{"compound": "Ta2N", "space_group": "P-31m", "method": "DFT (r2SCAN)", "net magnetic moment [μB per atom]": 0.0}
{"compound": "Mn2Fe3F15", "space_group": "C2", "method": "r²SCAN+U", "net magnetic moment [μB per atom]": 0.0}
{"compound": "AgInSiTe₄", "space_group": "I-4", "method": "HSE06+D3", "net magnetic moment [μB per atom]": 0.0}
{"compound": "(C₂H₈N)₂(Br₂)Br₂", "space_group": "Pmna", "method": "r²SCAN+D4", "net magnetic moment [μB per atom]": 0.0}